According to r²SCAN+rVV10, the reaction Hf(NMe2)4 → HfC8H24N4(H)* (in which the surface's O-H bond parts, with what it took from the surface in brackets; Hf(NMe2)4 = tetrakis(dimethylamido)hafnium) at a full inhibitor layer of (dimethylamino)dimethyl(3,3,3-trifluoropropyl)silane (bound by SiMe2(C2H4CF3)(NMe2) + H* → SiC5H10F3* + C2H7N; 1.7 per nm²) on a-HfO2 (6.7 OH/nm²) (supercell area of 1.19 nm²) (remark: not checked against measurements; a product has no bond to the surface, and might desorb; one patch of a glass that a learned potential made) has a reaction energy from the separated reactants to the adsorbed products of -0.33 eV.
According to transition-state theory on rev-vdW-DF2//r²SCAN+rVV10, the reaction Hf(NMe2)4 → Hf(NMe2)3* + NMe2* (Hf(NMe2)4 = tetrakis(dimethylamido)hafnium) at a full inhibitor layer of butanethiol (bound by BuSH → C4H9S* + ½ H2; 6.5 per nm²) on clean NiAl(110) (0.92 nm² surface unit cell, gas-phase pressure of 10 Pa) (remark: not checked against measurements; a product has no bond to the surface, and might desorb; a surface atom is drawn up, over an unknown barrier; an inhibitor lifts off the surface, over an unknown barrier; an unconfirmed saddle; crowded by its periodic images; includes a rearrangement of the surface; the product can fall back, so it assumes a further step that takes 1 s; with estimated vibrations) has a log10 of the site-normalised net rate (s⁻¹) at 150 °C, parallel reactions not considered of -34.8, a log10 of the site-normalised net rate (s⁻¹) at 250 °C, parallel reactions not considered of -31.9 and a log10 of the site-normalised net rate (s⁻¹) at 350 °C, parallel reactions not considered of -29.9.
At the transition-state theory on rev-vdW-DF2//r²SCAN+rVV10 level, the reaction O-H* + MoO2Cl2 → O-MoO2Cl* + HCl at a full inhibitor layer of 3-hexyne (bound by hexyne + H* → C6H11*; 2.8 per nm²), less one molecule per cell, on wz-CoO(0001) with 5.7 bridging OH nm⁻², as a model of the native oxide on cobalt (1.40 nm² surface unit cell, gas-phase pressure of 10 Pa) (remark: not checked against measurements; other bonds change too; this method nearly closes the oxide's gap; with estimated vibrations) shows a log10(k_−1/s⁻¹) for the reverse step at 400 °C of 10.1.
At the r²SCAN+rVV10 level, the reaction RuCpEt(CO)2 → Ru(C5H5)(CO)2* + Et* (RuCpEt(CO)2 = dicarbonyl(cyclopentadienyl)(ethyl)ruthenium) on clean TiN(100) (supercell area of 1.16 nm²) (remark: not checked against measurements) shows an E(adsorbed products) − E(separated reactants), with the surface annealed of -2.45 eV.
At the transition-state theory on rev-vdW-DF2//r²SCAN+rVV10 level, the reaction Mo(CO)6 → MoC6O6(NH2)* (in which the surface's Si-N bond parts, with what it took from the surface in brackets) at a full inhibitor layer of octylphosphonic acid (bound by OctPO3H2 + NH2* → PC8H18O3* + NH3; 4.3 per nm²), less one molecule per cell, on amorphous Si3N4 film surface with NH2 and NH site densities of 4.3 and 4.3 nm⁻², respectively (1.16 nm² surface unit cell, gas-phase pressure of 10 Pa) (remark: not checked against measurements; from a constrained structure, not a true saddle; its edge-sharing tetrahedra may be unusually reactive; one patch of a glass that a learned potential made; the final products' energy is unknown; the reference layer relaxed to a lower form; the slab has a lower form; with estimated vibrations) shows a log10 of the site-normalised net rate (s⁻¹) at 150 °C, parallel reactions not considered of -49.0, a log10 of the site-normalised net rate (s⁻¹) at 250 °C, parallel reactions not considered of -39.7 and a log10 of the site-normalised net rate (s⁻¹) at 350 °C, parallel reactions not considered of -33.3.
According to rev-vdW-DF2//r²SCAN+rVV10, the reaction RuO4 → RuO3* + O* at a full inhibitor layer of butanoic acid (bound by nPrCOOH → C4H7O2* + ½ H2; 6.3 per nm²), less one molecule per cell, on Ru (0001), bare (supercell area of 1.57 nm²) (remark: not checked against measurements; the inhibitors move aside, over an unknown barrier; the top may be a constrained point on the way into the layer) has an energy of the transition state with respect to the separated reactants of 0.02 eV and an inhibitor-induced shift in transition-state energy (inhibited minus uninhibited surface, each at its best site) of 4.56 eV.
At the r²SCAN+rVV10 level, the reaction [C2H3O2]* + HfCp2Me2 → Me* + [C2H3O2]Hf(C5H5)2Me* (HfCp2Me2 = bis(cyclopentadienyl)dimethylhafnium) at a full inhibitor layer of acetic acid (bound by AcOH → C2H3O2* + ½ H2; 6.7 per nm²) on bare Cu(111) (1.48 nm² cell) shows a transition-state Bader charge of the reacting Cu atom of 0.11 e, a transition-state Bader charge of the reacting O atom of -1.29 e, a transition-state Bader charge of the reacting Hf atom of 2.23 e and a transition-state Bader charge of the reacting C atom of -0.31 e.
According to transition-state theory on rev-vdW-DF2//r²SCAN+rVV10, the reaction Ru(dmbd)(CO)3 → RuC9H10O3* (in which its C bonds to the surface's O; Ru(dmbd)(CO)3 = tricarbonyl(2,3-dimethylbutadiene)ruthenium) on a-InGaZnO4 (6.9 OH/nm²) (1.16 nm² surface unit cell, gas-phase pressure of 10 Pa) (remark: this method missed its lab check on sticking probabilities; one patch of a glass that a learned potential made; the slab has a lower form; with estimated vibrations) has an Arrhenius activation energy of the reaction from the adsorbed state at 250 °C of 0.88 eV, a log10 k_fwd (k_fwd in s⁻¹, adsorbed reactant) at 250 °C of 3.2, a log10(k_−1/s⁻¹) for the reverse step at 250 °C of 6.7 and a log10 of the forward rate per site in s⁻¹ at 250 °C, ignoring the reverse reaction of -4.7.
According to rev-vdW-DF2//r²SCAN+rVV10, the reaction Ru(tmm)(CO)3 → RuC7H6O3* (in which the surface's O-H bond parts; Ru(tmm)(CO)3 = tricarbonyl(trimethylenemethane)ruthenium) at a full inhibitor layer of butanethiol (bound by BuSH + OH* → C4H9S* + H2O; 5.8 per nm²) on hydroxylated hexagonal La2O3(0001) slab with a surface OH concentration of 10.0 nm⁻² (supercell area of 1.20 nm²) (remark: not checked against measurements; from a constrained structure, not a true saddle; the slab has a lower form; the surface has many forms, and lower ones may exist) has an energy of the transition state with respect to the separated reactants of 5.68 eV, an activation barrier from the adsorbed state of 5.95 eV and an inhibitor-induced shift in transition-state energy (inhibited minus uninhibited surface, each at its best site) of 5.69 eV.
According to rev-vdW-DF2//r²SCAN+rVV10, the reaction MoO2Cl2 → MoO2Cl* + Cl* on bare β-Mo2N(001) (supercell area of 1.44 nm²) (remark: not checked against measurements; its electronic state is in doubt; r2SCAN+rVV10's magnetism here may be an artefact; the slab has a lower form) has a reaction energy from the separated reactants to the adsorbed products of -4.80 eV.
According to ωB97M-V//r²SCAN+rVV10, the reaction [C8H18O3P]* + Mo(CO)6 → [C8H18O3P]Mo(CO)5* + CO at a full inhibitor layer of octylphosphonic acid (bound by OctPO3H2 → OctPO3H2*; 4.5 per nm²), less one molecule per cell, on a-Al2O3 (7.2 OH/nm²) (supercell area of 1.11 nm²) (remark: not checked against measurements; one patch of a glass that a learned potential made; the reference layer relaxed to a lower form; the slab has a lower form) has an energy of the transition state with respect to the separated reactants of 0.89 eV, an activation barrier from the adsorbed state of 1.58 eV, a reaction energy from the separated reactants to the adsorbed products of 0.67 eV and an energy of the separated products relative to the separated reactants of 0.04 eV.
At the r²SCAN+rVV10 level, the reaction MoCl5 → MoCl4* + Cl* at a full inhibitor layer of butanethiol (bound by BuSH → C4H9S* + ½ H2; 7.0 per nm²), less one molecule per cell, on bare Rh(111) (0.99 nm² cell) (remark: not checked against measurements; includes a rearrangement of the surface; r2SCAN+rVV10's magnetism here may be an artefact; the inhibitors move aside, over an unknown barrier; the reference layer relaxed to a lower form) shows a reaction energy from the separated reactants to the adsorbed products of -1.18 eV.
According to transition-state theory on optB88-vdW//r²SCAN+rVV10, MoCl5 adsorbed on a full inhibitor layer of FC6H4NH2 (bound by FC6H4NH2 → C6H5NF* + ½ H2; 2.7 per nm²), less one molecule per cell, on W (110), bare (1.48 nm² surface unit cell, gas-phase pressure of 10 Pa) (remark: not checked against measurements; with estimated vibrations) has a log10 of the equilibrium site occupancy (fraction of sites) by the intact molecule at 400 °C, neglecting reactions of 0.0.
According to rev-vdW-DF2//r²SCAN+rVV10, the reaction O-H* + TiBr4 → O-TiBr3* + HBr at a full inhibitor layer of (dimethylamino)trimethylsilane (bound by SiMe3(NMe2) + H* → SiC3H9* + C2H7N; 2.8 per nm²) on amorphous SiO2 with 4.1 OH per nm² (1.45 nm² cell) (remark: not checked against measurements; one patch of a glass that a learned potential made; the slab has a lower form) has an energy of the transition state with respect to the separated reactants of 1.85 eV, an activation barrier from the adsorbed state of 2.26 eV, an inhibitor-induced shift in transition-state energy (inhibited minus uninhibited surface, each at its best site) of 1.95 eV, a reaction energy from the separated reactants to the adsorbed products of 0.83 eV and an energy of the separated products relative to the separated reactants of 1.09 eV.
At the HSE06-D3(BJ)//r²SCAN+rVV10 level, the reaction MoO2Br* + H2 → MoHO2* + HBr on hydroxylated m-ZrO2(-111) with 4.5 nm⁻² bridging OH, after O-H* + MoO2Br2 → O-MoO2Br* + HBr (supercell area of 1.33 nm²) (remark: not checked against measurements; the adsorbed and transition states count from slightly different forms of the surface; the reference surface relaxed to a lower form) shows an activation barrier from the adsorbed state of 1.62 eV.
At the rev-vdW-DF2//r²SCAN+rVV10 level, the reaction MoOCl3* + H2 → MoHCl3(OH)* on amorphous MoO3 with 4.1 OH per nm² (a model of molybdenum's native oxide), carrying the product of MoOCl4 → MoOCl3* + Cl* (1.46 nm² cell) (remark: not checked against measurements; one patch of a glass that a learned potential made; the precursor's own reaction is doubtful) shows an activation barrier from the adsorbed state of 2.19 eV, an energy of the transition state with respect to the separated reactants of 2.17 eV and a reaction energy from the separated reactants to the adsorbed products of 1.12 eV.